Task: estimate the r2SCAN, intrinsic part, bands filled at 300 K result for SrSnP (P4/nmm).
Answer: intrinsic spin Hall conductivity calculated with r²SCAN 36 ħ/e S/cm and σ_SH (r2SCAN, spin ∥ spin current) 41 ħ/e S/cm

Task: estimate the r2SCAN, intrinsic part, bands filled at 300 K result for Ta3N (P6_322).
Answer: intrinsic spin Hall conductivity calculated with r²SCAN -749 ħ/e S/cm

Task: estimate the r2SCAN, intrinsic part, bands filled at 300 K result for Cu6ZnAl3 (P2_1/m).
Answer: intrinsic spin Hall conductivity calculated with r²SCAN 95 ħ/e S/cm

Q: What does r2SCAN, intrinsic part, bands filled at 300 K give for AuGeTe (Pca21)?
A: The intrinsic spin Hall conductivity calculated with r²SCAN is 32 ħ/e S/cm and the σ_SH (r2SCAN, spin ∥ spin current) is 63 ħ/e S/cm.